## amorphous InGaZnO4 quenched at 270 K/ps, O atom (bonded to 2 In and 2 Zn; 3.97 Å from the defect) at interstitial H (charge -1; as a hydroxyl; nearest metals Ga at 2.4 Å, In at 2.5 Å, Zn at 2.6 Å, In at 2.7 Å and Zn at 2.7 Å)
r2SCAN results
remark: such values missed their lab check; a learned potential made the glass; it may ionize in a larger cell; metals trap two of the electrons, and in HSE06 such forms are almost never as stable as charge +1; includes a lasting rearrangement of the glass
oxygen-17 quadrupolar coupling C_Q: 2.57 MHz
asymmetry ηQ of the quadrupole coupling tensor: 0.58